{"formula": "amorphous In-Ga-Zn oxide (In:Ga:Zn = 1:3:6)", "case": "O atom (bonded to 1 In, 2 Ga and 1 Zn; 3.17 Å from the defect) at an O vacancy holding one H (charge +1; as H on metal; the missing O was bonded to 1 Ga and 3 Zn; nearest metals Zn at 1.7 Å, Zn at 1.9 Å, Zn at 2.2 Å, Ga at 2.9 Å and Zn at 2.9 Å)", "xc": "LAK on r2SCAN geometries", "remark": "such values missed their lab check; a learned potential made the glass", "NQCC C_Q for ¹⁷O [MHz]": 3.44}
{"formula": "a-In–Ga–Zn–O with cation ratio In:Ga:Zn = 1:1:2", "case": "O atom (bonded to 1 In and 3 Zn at 2.01 to 2.11 Å), quenched, defect-free, sample ID 4", "xc": "r2SCAN with semicore states", "remark": "such values missed their lab check; a learned potential made the glass", "NQCC C_Q for ¹⁷O [MHz]": -3.24}
{"formula": "a-In–Ga–Zn–O with cation ratio In:Ga:Zn = 1:2:1", "case": "O atom (bonded to 1 In, 1 Ga and 1 Zn at 1.84 to 2.05 Å), quenched, defect-free, sample ID 2", "xc": "HSE06 on r2SCAN geometries", "remark": "such values missed their lab check; a learned potential made the glass", "NQCC C_Q for ¹⁷O [MHz]": 5.76}
{"formula": "a-InGaZnO4 (cooling rate 3 K/ps)", "case": "O atom (bonded to 1 In, 1 Ga and 1 Zn; 3.73 Å from the defect) at interstitial H (charge -1; as H on metal; nearest metals Zn at 1.6 Å, Ga at 2.0 Å, Zn at 2.2 Å, Zn at 2.8 Å and Ga at 2.9 Å)", "xc": "DFT-r2SCAN", "remark": "such values missed their lab check; a learned potential made the glass; usually not the lowest form at this charge", "NQCC C_Q for ¹⁷O [MHz]": 4.56, "quadrupolar asymmetry": 0.57}
{"formula": "a-In–Ga–Zn–O with cation ratio In:Ga:Zn = 5:1:6", "case": "O atom (bonded to 2 In and 2 Zn; 2.91 Å from the defect) at interstitial H (charge -1; as H on metal; nearest metals Zn at 1.7 Å, Zn at 1.7 Å, Ga at 2.8 Å, Zn at 3.0 Å and In at 3.1 Å)", "xc": "DFT-r2SCAN", "remark": "such values missed their lab check; a learned potential made the glass; usually not the lowest form at this charge", "NQCC C_Q for ¹⁷O [MHz]": 2.27, "quadrupolar asymmetry": 0.72}
{"formula": "a-In–Ga–Zn–O with cation ratio In:Ga:Zn = 1:3:2", "case": "O atom (bonded to 2 Ga and 1 Zn at 1.82 to 2.00 Å) (the higher in coupling of 2 such), quenched, defect-free, sample ID 7", "xc": "HSE06 on r2SCAN geometries", "remark": "such values missed their lab check; a learned potential made the glass", "NQCC C_Q for ¹⁷O [MHz]": 5.88}
{"formula": "indium gallium oxide (amorphous, 1 In per 5 Ga)", "case": "O atom (bonded to 1 In and 3 Ga at 1.91 to 2.33 Å), quenched, defect-free, sample ID 1", "xc": "DFT-r2SCAN", "remark": "such values missed their lab check; a learned potential made the glass", "NQCC C_Q for ¹⁷O [MHz]": -1.99, "quadrupolar asymmetry": 0.32}
{"formula": "indium gallium oxide (amorphous, 1 In per 1 Ga)", "case": "O atom (bonded to 3 In and 1 Ga; 2.54 Å from the defect) at interstitial H (charge -1; as a hydroxyl; nearest metals In at 2.6 Å, In at 2.7 Å, Ga at 2.8 Å, In at 2.8 Å and In at 3.0 Å)", "xc": "LAK on r2SCAN geometries", "remark": "such values missed their lab check; a learned potential made the glass; the structure isn't a minimum in HSE06; metals trap two of the electrons, and in HSE06 such forms are almost never as stable as charge +1; includes a lasting rearrangement of the glass", "NQCC C_Q for ¹⁷O [MHz]": -2.03}